{"compound": "bare (001)-oriented C54 TiSi2 compared to amorphous SiO2 having 4.1 OH sites per square nanometer", "system": "initial uptake of methoxo(methyl)bis(methylcyclopentadienyl)hafnium with no inhibitor, precursor pressure of 10 Pa", "method": "transition-state theory on rev-vdW-DF2//r²SCAN+rVV10 (no better than guessing on published processes)", "remark": "this method missed its lab check on sticking probabilities; first steps on ideal surfaces, not a film's selectivity; one patch of a glass that a learned potential made; the reference surface relaxed to a lower form; the slab has a lower form; this approach missed its lab check on selectivity; uptake on TiSi2(001) may be too high", "orders of magnitude in uptake-rate ratio, TiSi2(001) over SiO2, at 150 °C": 0.1, "orders of magnitude in uptake-rate ratio, TiSi2(001) over SiO2, at 250 °C": 0.9, "orders of magnitude in uptake-rate ratio, TiSi2(001) over SiO2, at 350 °C": 1.9}